Simulation summary

crystal & symmetry & theory & hole effective mass in the heaviest direction [m_0] & m*$_{DOS}$,h [m_0] & VB1–VB2 splitting at the VBM [eV] & minimum splitting between the top two valence bands near the VBM [eV] \\
\hline
indium monosulfide & C2/m, No. 12 & DFT (r2SCAN) & 1.60 & 1.23 & 0.75 & 0.20 \\